Simulation summary

When an O atom (bonded to 3 Ga; 3.66 Å from the defect) at interstitial H (charge +1; as a hydroxyl; nearest metals Ga at 2.4 Å, Zn at 2.5 Å, Ga at 3.1 Å, Ga at 3.2 Å and Ga at 3.3 Å) in a-In–Ga–Zn–O with cation ratio In:Ga:Zn = 1:4:1 is calculated with DFT (r2SCAN) (remark: such values missed their lab check; a learned potential made the glass; includes a lasting rearrangement of the glass), the nuclear quadrupole coupling constant C_Q of ¹⁷O is 5.63 MHz and the quadrupolar asymmetry parameter η$_Q$ is 0.47.
When an O atom (bonded to 2 Si at 1.62 to 1.67 Å with an angle of 129°; 1.9 Å from the defect's centre; 5.2 Å into the amorphous Si4O5N2 from the other interface) at a Si dangling bond (backed by two N and one O) with added F (charge 0; 4.1 Å into the amorphous Si4O5N2 from the interface) in a stack of Si4O5N2 on Si(001) is calculated with hybrid DFT (HSE06) (remark: one small model of the interface), the O IAO charge (ground state) is -0.90 e.
We ran hybrid DFT (HSE06) on the (Ge$_{Ga}$ + V$_{N}$) complex in wurtzite gallium(III) nitride (space group P6$_3$mc, hexagonal) (charge +1, spin 1/2, about C3v symmetry, nucleus: Ga with 4 N at 1.94 to 1.97 Å, 3.23 Å from the atom with the most spin, mean of 3 alike) and found that its nuclear quadrupole coupling constant (NQCC) of gallium-69 is 11.5 MHz, its electric field gradient asymmetry parameter is 0.05, its spin density integrated over the atom's Voronoi cell is 0.008 electrons, its site-projected net spin of s character (PAW sphere) is 0.002 electrons, its l = 1 component of the spin population in the atom's PAW sphere is 0.005 electrons and its integrated d spin density inside the atomic PAW sphere is 0.002 electrons.
When vanadium on the zinc site in wurtzite zinc(II) oxide (μ$_{tot}$(q = +3) = 0 μB, μ$_{tot}$(q = +2) = 1 μB) is calculated with HISS (remark: such barriers missed their lab check, and real ones can be far lower), the ΔE$_b$ for e⁻ capture (Marcus), initial charge state +3 is 0.43 eV, the ΔE$_b$ for hole capture, q = +2 (classical, from potential energy curves along the configuration coordinate) is 0.06 eV and the E$_b$ (Marcus), hole capture, q = +2 is 0.06 eV.